Simulation summary

According to r2SCAN+rVV10, a two-dimensional (2D) nanosheet of TaS2 (two layers, parallel, S over Ta) has a work function of 5.2 eV.

At the rev-vdW-DF2 level, a two-dimensional (2D) nanosheet of CoTe2 (two layers, turned 180°, Te over Te) shows a work function of 5.0 eV.

At the DFT-LDA level, a sheet of CoI2 shows a work function of 4.8 eV.

According to rev-vdW-DF2, a sheet of NbSe2 (two layers, turned 180°, Se over a hollow) has a work function of 5.8 eV.

At the r2SCAN+D3(BJ) level, a sheet of GaCBr shows a work function of 5.7 eV.

According to DFT-LDA, a sheet of NbS2 (two layers, parallel, S over S) has a work function of 6.3 eV.

According to DFT-LDA, a two-dimensional (2D) nanosheet of Pt3Se4Te2 (remark: doubtful) has a work function of 5.5 eV.

At the DFT-LDA level, a two-dimensional (2D) nanosheet of TiSe2 (two layers, turned 180°, Se over Ti) (remark: doubtful) shows a work function of 5.7 eV.

At the GGA-PBEsol level, a sheet of SiTe2 (two layers, turned 180°, Te over Si) shows a work function of 4.8 eV.

At the PBE+D3(BJ) level, a two-dimensional (2D) nanosheet of NbSSe (two layers, parallel, Se over a hollow) (remark: doubtful) shows a work function of 5.9 eV.

At the DFT-LDA level, a two-dimensional (2D) nanosheet of C (remark: doubtful) shows a work function of 4.5 eV.

According to PBE+D3(BJ)-ATM, a sheet of MoSTe (two layers, turned 180°, Te over Mo) (remark: doubtful) has a work function of 5.9 eV.

According to r2SCAN+D3(BJ), a two-dimensional (2D) nanosheet of SnTe2 (two layers, parallel, Te over Te) has a work function of 5.1 eV.

At the PBE+D3 level, a two-dimensional (2D) nanosheet of CuAl2S4 (two layers, turned 180°, S over S) (remark: doubtful) shows a work function of 6.6 eV.

According to vdW-DF2, a two-dimensional (2D) nanosheet of YCl has a work function of 5.0 eV.

At the PBE+SOC level, a two-dimensional (2D) nanosheet of GeSb2S4 (two layers, turned 180°, S over Sb) (remark: doubtful) shows a work function of 4.8 eV.

At the rev-vdW-DF2 level, a two-dimensional (2D) nanosheet of IrO2 (two layers, parallel, O over O) shows a work function of 6.7 eV.

According to r²SCAN, a two-dimensional (2D) nanosheet of B2S2Te has a work function of 3.7 eV.

At the PBE+D3(BJ) level, a two-dimensional (2D) nanosheet of Al2PbGeI2 (two layers, turned 180°, I over Al) (remark: doubtful) shows a work function of 3.8 eV.

At the PBE+D3(BJ) level, a sheet of AuInSe2 (two layers, turned 180°, Au over Se) (remark: doubtful: the k-mesh, or the interpolation on it, may be too coarse) shows a work function of 4.5 eV.

At the PBE+D3(BJ) level, a two-dimensional (2D) nanosheet of Cd2PCl (two layers, parallel, Cd over a hollow) (remark: doubtful) shows a work function of 4.5 eV.

At the DFT-LDA level, a sheet of GeBiSbS4 (two layers, parallel, S over Ge) (remark: doubtful) shows a work function of 6.3 eV.